SnHf2N [#166], on the lattice of Ti2SnN | mBEEF | N(E) within ~0.2 eV of E_F 0.394 states/eV per atom | mean magnitude of the group velocity on the Fermi surface 6.836 10⁵ m/s
InNb2B2 [#65] | AM05 | N(E) within ~0.2 eV of E_F 0.687 states/eV per atom
AuNb [#123] | DFT (LDA) | N(E) within ~0.2 eV of E_F 0.900 states/eV per atom | mean magnitude of the group velocity on the Fermi surface 5.322 10⁵ m/s
Mn3Mo [Immm], -2.4% biaxial strain in the (001) plane | DFT-PBEsol | N(E) within ~0.2 eV of E_F 1.519 states/eV per atom | mean magnitude of the group velocity on the Fermi surface 2.274 10⁵ m/s | spin polarization ratio near the Fermi energy 50.14 % | largest local spin magnetic moment μ_spin 1.418 μ_B | strain energy 16.99 meV per atom | average in-plane stress (tensile positive) -9.448 GPa